[PBEsol] ordered Li2Se0.25S0.75 in Pm-3m: formation energy = -1.33 eV per atom